Computed values

When interstitial H in Y2HfN3 (Immm) is calculated with r²SCAN, the binding energy (BE) of one additional H atom is -0.84 eV, the volume change on inserting one H atom is 3.9 Å3 and the change in total cell magnetisation on addition of one hydrogen atom is 0.00 μ_B.

When the hydrogen interstitial in LaMgSn2 (I-42m, #121) is calculated with r²SCAN, the binding energy (BE) of one additional H atom is -0.27 eV, the volume change on inserting one H atom is 4.3 Å3 and the change in total cell magnetisation on addition of one hydrogen atom is 0.00 μ_B.

We ran r²SCAN on the hydrogen interstitial in AuIn2Ni (P-3m1, #164) and found that its binding energy (BE) of one additional H atom is -0.44 eV, its volume change on inserting one H atom is 4.8 Å3 and its change in total cell magnetisation on addition of one hydrogen atom is 0.00 μ_B.

We ran r²SCAN on the hydrogen interstitial in Al4Si (I4/m, #87) (remark: in a cell of 10 atoms) and found that its binding energy (BE) of one additional H atom is -0.80 eV and its volume change on inserting one H atom is 5.9 Å3.

When interstitial H in MoAl4 (Cm) is calculated with r²SCAN, the binding energy (BE) of one additional H atom is 0.21 eV, the volume change on inserting one H atom is 2.0 Å3 and the change in total cell magnetisation on addition of one hydrogen atom is 0.00 μ_B.

We ran r²SCAN on the hydrogen interstitial in Cu9DyMg2 (P63/mmc, #194) (remark: 4f moments left out) and found that its binding energy (BE) of one additional H atom is -0.17 eV, its volume change on inserting one H atom is 2.6 Å3 and its change in total cell magnetisation on addition of one hydrogen atom is 0.00 μ_B.

We ran r²SCAN on the hydrogen interstitial in Rh2Si (I4/mcm, #140) and found that its binding energy (BE) of one additional H atom is -0.02 eV, its volume change on inserting one H atom is 2.8 Å3 and its change in total cell magnetisation on addition of one hydrogen atom is 0.00 μ_B.

When interstitial H in MgPd2 (Pnma) is calculated with r²SCAN (remark: in a cell of 24 atoms), the binding energy (BE) of one additional H atom is 0.15 eV and the volume change on inserting one H atom is 3.6 Å3.